DFT results

We ran r2SCAN on ordered Hf0.5Zr1.5Ag in #99 and found that its theoretical E_g (with SOC) is 0.00 eV.
We ran r2SCAN+rVV10 on the potassium cerium copper selenide KCe2CuSe4 in #63 and found that its energy above the convex hull is 0.0 meV/atom, its cohesion energy is 4.82 eV/atom and its calculated density is 5.24 g/cm^3.